Calculated properties

phosphorus solute at the Σ5 (210)[001] coincidence-site-lattice symmetric tilt boundary in bcc tungsten (one solute atom per 0.90 nm²) was studied in r2SCAN meta-GGA (remark: not checked against measurements; may depend strongly on the coverage), where its FS segregation energy with the solute staying at the site exposed by cleavage, substitutional site in bulk W as zero (negative = bound) equals -4.49 eV.